Simulation summary

crystal	case	functional	remark	NQCC C_Q for ¹⁷O [MHz]
amorphous In-Ga-Zn oxide (In:Ga:Zn = 2:1:1)	O atom (bonded to 2 In and 2 Ga; to 1 In and 2 Ga without the defect; 2.87 Å from the defect) at an O vacancy (charge +2; the missing O was bonded to 2 In and 1 Ga; nearest metals In at 2.3 Å, Ga at 2.4 Å, In at 2.4 Å, In at 2.7 Å and Ga at 3.5 Å)	HSE06 on r2SCAN geometries	such values missed their lab check; a learned potential made the glass; includes a lasting rearrangement of the glass	-2.47